Within transition-state theory on optB88-vdW//r2SCAN+rVV10 (no better than guessing on published processes), the initial uptake of tricarbonyl(trimethylenemethane)ruthenium after the inhibitor trimethoxy(propyl)silane (100 Pa; a layer with a one-molecule gap in each cell wherever it stays) on clean C54-TiSi2(001) relative to a-SiO2 with a surface coverage of 4.1 OH nm⁻² (precursor at 10 Pa) (remark: r2SCAN+rVV10 missed its lab check on sticking probabilities; first steps on ideal surfaces, not a film's selectivity; one patch of a glass that a learned potential made; the limits are for a further step that takes 1 s or no time; the reference surface relaxed to a lower form; the slab has a lower form; this approach missed its lab check on selectivity; uptake on TiSi2(001) is rough) is found to have a lower limit of lg(r_TiSi2(001)/r_SiO2) at 250 °C of 9.5, a lower limit of lg(r_TiSi2(001)/r_SiO2) at 350 °C of 8.8, an upper bound of the log10 uptake-rate ratio of TiSi2(001) to SiO2 at 250 °C of 13.6 and an upper bound of the log10 uptake-rate ratio of TiSi2(001) to SiO2 at 350 °C of 12.3.